formula	case	theory	remark	isotropic Si-29 hyperfine coupling of the atom with the most spin (charge state 0) [MHz]
model 2 of the SiO₂/Si(001) interface	Si dangling bond (backed by three Si, a model of the Pb1 centre) near the interface, in the silicon, 1.1 Å away from interface 2	HSE06	one site in one model; this method missed its lab check	-310.4